Simulation summary

rev-vdW-DF2//r²SCAN+rVV10 predicts that the originally bare (0001) face of alpha-Al$_2$O$_3$ after uptake of 10.2 HF molecules per square nanometer (cell area 1.37 nm²) (remark: a rebuilt layer, which a real surface needn't reach) has a shift of the vacuum level from the unmodified surface (against the potential deep in the slab) of 1.24 eV.
RPBE//r²SCAN+rVV10 predicts that a rearranged form of amorphous SiO2 with OH, after adsorbing 4.1 HF per nm² (1.45 nm² cell) (remark: a rebuilt layer, which a real surface needn't reach; one patch of a glass that a learned potential made) has a shift of the vacuum level from the unmodified surface (against the potential deep in the slab) of 0.24 eV.
rev-vdW-DF2//r²SCAN+rVV10 gives initially bare amorphous HfO2, after adsorbing 7.5 HCl per nm² (1.20 nm² cell) (remark: a rebuilt layer, which a real surface needn't reach; one patch of a glass that a learned potential made) a shift of the vacuum level from the unmodified surface (against the potential deep in the slab) of -0.32 eV.
HSE06//r²SCAN+rVV10 gives F-covered Si(100) at 3.4 F atoms/nm², starting from the clean p(2×2) buckled-dimer surface (cell area 1.18 nm²) (remark: r2SCAN+rVV10 missed its lab check on level shifts) a shift of the vacuum level from the unmodified surface (against the potential deep in the slab) of 0.66 eV.
HSE06//r²SCAN+rVV10 gives AlN(10-10), with one OH on each top Al and one H on each top N, after replacing 1.1 OH per nm² by F (cell area 0.93 nm²) (remark: the starting surface has a lower form) a shift of the vacuum level from the unmodified surface (against the potential deep in the slab) of 0.24 eV.